At the r²SCAN+rVV10 level, the etch step (*N)2(*NH)Si(NH2) + SF4(g) → (*N)2(*NH)SiF + SF3(NH2)(g) (SF4 replacing NH2) on β-Si3N4(0001) with 6.0 NH2 and 6.0 NH per nm² (1.50 nm² cell) (remark: this method missed its lab check on barriers) shows a forward activation barrier starting from the adsorbed reactant of 1.36 eV, an energy of the TS referenced to the separated reactants of 0.69 eV and a reverse activation energy from the adsorbed products of 2.96 eV. At the rev-vdW-DF2//r²SCAN+rVV10 level, the etch step (*Si)2(*SiCl)CCl + HCl(g) → (*Si)(*SiCl)CHCl + *SiCl (HCl breaking the C-Si back bond; C in place of the reacting Si atom) on Si(100)-(2×1), with one Cl on each dimer atom (1.18 nm² cell) (remark: r2SCAN+rVV10 missed its lab check on barriers; a higher saddle may lie on the way) shows an E(TS) − E(adsorbed reactants) of 1.80 eV, a ΔE‡ measured from the separated reactants of 1.64 eV, a reverse activation energy of 1.80 eV and a largest energy rise from any state to a later one on the reaction profile (overall barrier) of 1.80 eV. At the r²SCAN+rVV10 level, the reaction O-H* + SiMe3(OMe) → O-SiMe2(OMe)* + CH4 (first ligand exchange) on α-cristobalite SiO₂(101) with 4.9 Q3 silanols (single Si-OH) per nm² (in-plane supercell area 1.63 nm²) (remark: this method missed its lab check on barriers) shows a surface reaction barrier from the adsorbed reactant, E_act of 1.92 eV, an apparent barrier referenced to separated reactants of 1.12 eV and a reverse activation energy from the adsorbed products of 3.20 eV. According to rev-vdW-DF2//r²SCAN+rVV10, the reaction GeH4(g) + Cl* → GeH3* + HCl(g) (exchange with a surface group; the two bonds swap partners) at a surface Ge atom next to Si on Cl-covered Si(001)-2×1 (2.36 nm² cell) (remark: not checked against measurements) has a surface reaction barrier from the adsorbed reactant, E_act of 1.40 eV, an apparent barrier referenced to separated reactants of 1.27 eV and a reverse activation energy from the adsorbed products of 1.03 eV.